[PET-OMat-S (machine-learned potential)] WCo2GeSi2 (P4mm) (remark: without LO-TO splitting): highest optical phonon frequency at Γ = 341 cm⁻¹
[DFT-HSE06] germanium monosulfide (Cmc2₁): theoretical band-gap energy = 1.43 eV; vs measured: GeS (orthorhombic, Pnma): band gap 1.8 eV
[DFT-PBEsol] MgCuAs (P4/nmm): density of states within about 0.4 eV of the Fermi energy = 0.085 states/eV per atom
[DFT-HSE06] Cd3SeC3 (P-6m2) (remark: without LO-TO splitting): highest optical phonon frequency at Γ = 1483 cm⁻¹